Computed values

Calculations on tetragonal Rb2FeCl4 (#139) with r2SCAN+U+rVV10 yield a formation energy of -1.85 eV per atom.

Calculations on monoclinic MgPdO2(OH)2 (#6) with HSE06+D3 yield a magnetization M of 0.00 μB per atom.